Simulation summary

Crystal  Symmetry  System  Theory  Calculated smallest direct gap [eV]
Sn2HfS4Se2  Cm  +2.4% biaxial strain in the (001) plane  PBEsol0  1.952
ScKSe2  R3m  -  HISS  3.014